* H-terminated Ge(111) (one H per surface Ge atom), etch step (*Ge)GeH(OH)2 + HF(g) → *GeH + GeHF(OH)2(g) (HF breaking the last Ge-Ge back bond), supercell cross-section 1.25 nm²: transition-state theory on rev-vdW-DF2//r²SCAN+rVV10 (remark: r2SCAN+rVV10 missed its lab check on barriers) log10 of the forward rate per vacant site (s⁻¹) from the gas at a reactant partial pressure of 1 Torr and 25 °C -17.4, log10 of the forward rate per vacant site (s⁻¹) from the gas at a reactant partial pressure of 1 Torr and 250 °C -8.8, log10 of the forward rate per vacant site (s⁻¹) from the gas at a reactant partial pressure of 1 Torr and 600 °C -4.2, log10 of the rate constant in s⁻¹ for reaction from the adsorbed state at 25 °C -14.8, log10 of the rate constant in s⁻¹ for reaction from the adsorbed state at 250 °C -2.9, log10 of the rate constant in s⁻¹ for reaction from the adsorbed state at 600 °C 3.4
* α-cristobalite SiO2(101) with 4.9 single silanols per nm², reaction O-Mn(EtCp)* + NH3 → O-Mn(NH2)* + EtCpH (co-reactant's ligand exchange; following O-H* + Mn(EtCp)2 → O-Mn(EtCp)* + EtCpH; the grafted Mn is bonded to one O and one OH of the surface), 1.63 nm² cell: transition-state theory on RPBE//r²SCAN+rVV10 (remark: r2SCAN+rVV10 missed its lab check on barriers; a lower path may exist) log10 of the rate in s⁻¹ per unoccupied site for gas-phase reactant at 1 Torr crossing the barrier at 100 °C -6.6, log10 of the rate in s⁻¹ per unoccupied site for gas-phase reactant at 1 Torr crossing the barrier at 200 °C -4.8, log10 of the rate in s⁻¹ per unoccupied site for gas-phase reactant at 1 Torr crossing the barrier at 300 °C -3.6, log10 of the rate in s⁻¹ per unoccupied site for gas-phase reactant at 1 Torr crossing the barrier at 400 °C -2.8, log10 of the rate constant in s⁻¹ from the adsorbed state at 100 °C 0.0, log10 of the rate constant in s⁻¹ from the adsorbed state at 200 °C 2.6